Calculated properties

ZrSiO4 (zirconium silicate) (I41/amd), Y-for-Zr substitution (Y_Zr), charge state -1
functional: r2SCAN meta-GGA
remark: such values missed their lab check, which had only other elements
Zr 3d ΔBE (initial state, defective minus perfect crystal, 4-atom average at 3.6 Å from the defect center): -0.32 eV

monoclinic zirconia, complex of a Nb-for-Zr substitution and a Mg-for-Zr substitution (Nb_Zr–Mg_Zr), charge state -1
functional: r2SCAN meta-GGA
remark: such values missed their lab check, which had only other elements
initial-state Zr 3d core-level binding energy shift relative to the pristine crystal for an atom 2.7 Å from the defect center: -0.18 eV
initial-state Zr 3d core-level binding energy shift relative to the pristine crystal for an atom 4.3 Å from the defect center: -0.31 eV